First-principles data

(101̄2) Ba3 O9 Ti1 Zr2 surface (space group P3̄m1), outermost layer a half-occupied layer of O, subsurface Ba₃Zr₂TiO₃ by DFT-r2SCAN => surface energy 1.33 J/m^2
Li8 Nb7 O24 Ta1 (space group R3), H in an interstitial position (Hᵢ) by DFT-HSE06 => (+/0) CTL above the VBM 4.34 eV, (+/0) CTL below the CBM 0.79 eV, (0/-) CTL above the VBM 4.73 eV, (0/-) CTL below the CBM 0.40 eV
(101̄4) Ga1 O3 Rh1 surface (space group R3̄), outermost layer O, subsurface 2 O, from the bulk band edges by DFT-HSE06 => VBM depth below vacuum 7.55 eV
wurtzite BeO (space group P63mc), B on Be's site next to B on Be's site by DFT-HSE06 (remark: the host may rearrange around B_Be–B_Be(-4); B_Be–B_Be(-4) may not be converged) => complex binding energy for B_Be³⁻ + B_Be⁻ -> (B_Be-B_Be)⁴⁻ (energy cost of separating the pair) 2.58 eV
α-Al2O3 (space group R-3c), Hf on Al's site next to Zr on Al's site by DFT-HSE06 => complex binding energy for Fermi level at the valence band maximum (energy cost of separating the pair) -0.34 eV, complex binding energy for Fermi level in the middle of the gap (energy cost of separating the pair) -0.34 eV, complex binding energy for neutral defects (energy cost of separating the pair) 1.63 eV
(010) C1 Si1 V3 surface (space group Cmcm), outermost layer 2 V, subsurface V by DFT-r2SCAN => vacuum work function 4.21 eV
(101) Ga1 In1 N2 surface (space group I4̄2d), outermost layer a half-occupied layer of N, subsurface In by DFT-r2SCAN => energy of filled surface states above the top of the valence band 0.13 eV, tensile surface stress τ averaged over in-plane directions 0.0 N/m
(112) Cu4 Se4 Ti1 surface (space group I4̄2m), outermost layer 4 Cu, subsurface 4 Se, from the bulk band edges by DFT-HSE06 => VBM depth below vacuum 5.82 eV
B2 Ca1 H14 N2 (space group Pbcn) by r2SCAN+rVV10 => computed energy band gap of an isolated layer 5.95 eV
Si1 V1 Zr1 (space group P4/nmm), neutral vanadium vacancy (Vac_V), V-rich chemical potentials by DFT-r2SCAN => formation energy E_f 3.01 eV
(102̄) Ir1 K2 Na2 O4 surface (space group P2₁/c), outermost layer K, subsurface Na, from the bulk band edges by DFT-r2SCAN => VBM depth below vacuum 2.03 eV
orthorhombic Sc₂Mo₃O₁₂, O vacancy (V_O), on the 8d position, fractional coordinates 0.24, 0.32, 0.49 by r2SCAN with HSE06 band edges (remark: further charges may be stable) => free-to-bound emission linewidth at room temperature (hole capture in charge state +1) 0.70 eV
O6 Pb1 Ti2 (space group C2/m), neutral O vacancy (V_O), 4i site at (0.02, 0, 0.69), O-rich conditions by DFT-r2SCAN => formation energy E_f 1.27 eV
Cd3 Mg1 Se4 (space group P4̄3m), Mg-on-Cd antisite (Mg_Cd), growth conditions giving the lowest defect formation energy by r2SCAN+rVV10 with HSE06 band edges => formation energy at the VBM for charge state +2 0.98 eV, formation energy at the VBM for charge state 0 0.02 eV
(001) Cu1 S1 Sc1 Sr1 Te2 surface (space group Cmcm), outermost layer a half-occupied layer of SrCuS, subsurface Te, from the bulk band edges by DFT-HSE06 => CBM depth below vacuum 3.34 eV
(011̄2) Nb6 Zn7 surface (space group R3̄m), outermost layer NbZn₂, subsurface Nb by DFT-r2SCAN => vacuum work function 4.22 eV